First-principles data

| formula | space group | system | theory | remark | result |
|---|---|---|---|---|---|
| Ta4VCN4 | No. 156 | - | DFT (r2SCAN) | - | density 13.33 g/cm³; mean distance to the nearest neighbour 2.187 Å; lattice constant a 2.926 Å; lattice constant c 14.15 Å; mean distance from the V site to its 6 nearest neighbours 2.143 Å |
| Mn3CoSn8 | P422 | - | hybrid DFT (HSE06) | - | net magnetic moment 0.14 μB/atom |
| RuIrGeSi | No. 65 | - | DFT (PBEsol) | - | formation energy -0.37 eV/atom |
| Nb3W5 | Im-3m | on the lattice of V3W5 | hybrid DFT (HSE06) | - | density of states within about 0.2 eV of the Fermi level 0.343 states/eV per atom |
| GaAl2N3 | No. 139 | under 20 GPa pressure | DFT (PBEsol) | doubtful | lattice thermal conductivity along the c axis at 300 K 39.14 W/(m K) |
| Na2LiAg3C6 | No. 155 | uniaxial [11-20] strain of +1.5% | DFT (r2SCAN) | without LO-TO splitting | highest zone-center phonon frequency 2010 cm-1 |
| Ag4Ge2TeS5 | No. 8 | - | hybrid DFT (HSE06) | - | energy of mixing from Ag2GeS3 and Ag2GeTe3 in the Cmc21 structure 13.08 meV/atom |
| HfFeIrTl | No. 216 | - | DFT (r2SCAN) | - | volume 16.4 Å³/atom |